Computed values

amorphous HfO2 film on amorphous Al2O3, Hf atom (bonded to 5 O at 1.91 to 2.13 Å; 2.5 Å from the defect's centre; 0.5 Å into the amorphous HfO2 from the interface) at an O vacancy (charge +2; 1.9 Å into the amorphous Al2O3 from the interface) in a stack / DFT-HSE06 (remark: one small model of the interface; includes a wider rearrangement of the stack) / IAO-derived net atomic charge q(Hf) in the ground state: 1.59 e
monoclinic-phase (001) HfO2 on top of a-SiO2, Hf atom (bonded to 7 O at 2.05 to 2.27 Å; 2.6 Å from the defect's centre; 1.0 Å into the monoclinic HfO2 from the interface) at an O vacancy with added 2 H (charge +4; 0.9 Å into the amorphous SiO2 from the interface) in a stack / DFT-HSE06 (remark: one small model of the interface; includes a wider rearrangement of the stack; atoms move off their sites; the passivant doesn't stay bonded at the defect; the defect has rebonded away from its first site) / IAO-derived net atomic charge q(Hf) in the ground state: 1.64 e
amorphous HfO2 on amorphous InGa3Zn2O8, Hf atom (bonded to 8 O at 2.04 to 2.57 Å; 3.4 Å into the amorphous HfO2 from the interface) in a stack / DFT-HSE06 (remark: one small model of the interface) / IAO-derived net atomic charge q(Hf) in the ground state: 1.53 e
a-HfO2-coated MoS2 monolayer, Hf atom (bonded to 6 O at 1.98 to 2.28 Å; 2.7 Å from the defect's centre; 2.3 Å into the amorphous HfO2 from the interface) at interstitial H (charge +1; 0.2 Å into the amorphous HfO2 from the interface) in a stack / HSE06 on HSE06+D3(BJ) geometries (remark: one small model of the interface) / IAO-derived net atomic charge q(Hf) in the ground state: 1.59 e
layer of (100)-oriented o-Hf0.5Zr0.5O2 with an amorphous SiO2 underlayer, Hf atom (bonded to 7 O at 2.05 to 2.27 Å; 2.7 Å from the defect's centre; 4.0 Å into the orthorhombic Hf0.5Zr0.5O2 from the interface) at interstitial H (charge +1; 4.0 Å into the orthorhombic Hf0.5Zr0.5O2 from the interface) in a stack / DFT-HSE06 (remark: one small model of the interface; the alloy is an ordered stand-in) / IAO-derived net atomic charge q(Hf) in the ground state: 1.53 e
amorphous HfO2 film on amorphous InGaZn4O7, Hf atom (bonded to 5 O at 1.96 to 2.24 Å; 2.1 Å from the defect's centre; 0.6 Å into the amorphous HfO2 from the interface) at an O vacancy with added NH (charge +4; 0.4 Å into the amorphous InGaZn4O7 from the interface) in a stack / DFT-HSE06 (remark: one small model of the interface; includes a wider rearrangement of the stack; atoms move off their sites; the passivant doesn't stay bonded at the defect) / IAO-derived net atomic charge q(Hf) in the ground state: 1.50 e
amorphous HfO2 film on amorphous In2O3, Hf atom (bonded to 5 O at 1.95 to 2.18 Å; 3.2 Å into the amorphous HfO2 from the interface) in a stack / DFT-HSE06 (remark: one small model of the interface) / IAO-derived net atomic charge q(Hf) in the ground state: 1.58 e
HfO2 on Si(110) with an interfacial SiO2 layer, Hf atom (bonded to 5 O at 1.94 to 2.12 Å; 0.5 Å into the amorphous SiO2 from the SiO2/HfO2 interface nearest the channel's lower face) in a stack / DFT-HSE06 (remark: one small model of the interface) / IAO-derived net atomic charge q(Hf) in the ground state: 1.66 e